Compound & Space group & Method & Remark & Formation energy [eV per atom] & expt. \\
\hline
Li2RhO2F & #164 & SCAN+rVV10 & - & -2.1 & - \\
BeAgVO4 & #82 & r2SCAN meta-GGA & - & -2.2 & - \\
Cs2Li3H5 & C2/m & GGA-PBEsol & - & -0.3 & - \\
Ti3Ni3GeSi2 & #189 & MS2 & doubtful: it includes the strain energy of another functional's geometry & -0.7 & - \\
Si3GeCl8 & #6 & rVV10 & - & -1.0 & - \\
RbCN & #59 & DFT-LDA & - & -0.2 & RbCN (Fm-3m): formation enthalpy = -117 kJ/mol, or -0.404 eV/atom (298.15 K) \\
Ba2Ag2CoO2Se2 & #139 & GGA-PBEsol & - & -1.3 & - \\
K2MgCdAs2 & #115 & GGA-PBEsol & - & -0.6 & - \\
HfTi2Mo & #71 & RPA@r²SCAN & - & 0.0 & - \\
MgAgSeSO6 & #8 & r2SCAN meta-GGA & - & -1.2 & - \\
Ti6HfNb2In3 & #65 & DFT-LDA & doubtful: it includes the strain energy of another functional's geometry & -0.2 & - \\
CaY2F8 & C2/m & DFT-LDA & doubtful: it relaxed to a cell whose proportions differ from the given one's by over 8% & -4.3 & - \\
Ag2CuSnS4 & #82 & vdW-DF3-opt2 & - & -0.3 & - \\
InGa2BAs3P & #8 & r2SCAN meta-GGA & - & -0.2 & - \\
Mo3Ag & #65 & GGA-PBEsol & - & 0.2 & - \\
BaZnBiH & #156 & DFT-LDA & - & -0.7 & - \\
MgAg2SnSSe3 & Cm & MS2 & doubtful: it includes the strain energy of another functional's geometry & -0.5 & - \\
CaCuAl & #139 & HSE06 hybrid DFT & doubtful: it includes the strain energy of another functional's geometry & -0.3 & - \\
Rb2Li2CaZnSe4 & #21 & r2SCAN meta-GGA & - & -1.4 & - \\
RbK3Na2Sb2 & #156 & MACE-MPA-0 (machine-learned potential) & - & -0.4 & - \\
hafnium digermanide & #70 & r²SCAN+SOC & - & -0.4 & - \\
Mn8B3C & #89 & LAK & doubtful: it includes the strain energy of another functional's geometry & 0.5 & - \\
Mg2Hg2SSe3 & #156 & SCAN & - & -0.8 & - \\
ZnRh2 & #227 & PET-OMat-S (machine-learned potential) & - & 0.1 & - \\